compound; space group; method; contrast of the mask's dense lines [%]; mask's difference in best focus between two pitches [nm]
Fe5Ir3; P4/mmm; Meep, on r²SCAN; 93.6; 11.4
Y3Ir; Pnma; Meep, on r²SCAN; 94.5; 12.1
La3MgO; Pm-3m; Meep, on r²SCAN; 95.4; 12.1
Ca3Bi4; Cmcm; Meep, on r²SCAN+rVV10; 93.1; 12.8
YHfN2; R-3m; Meep, on r²SCAN; 99.9; 13.3
Pd3AgBi; P21/m; Meep, on r²SCAN; 95.9; 8.3
Zr4Zn2O; C2/m; Meep, on r²SCAN; 96.1; 6.8
Ru2Al3; P-3m1; Meep, on r²SCAN; 99.0; 6.4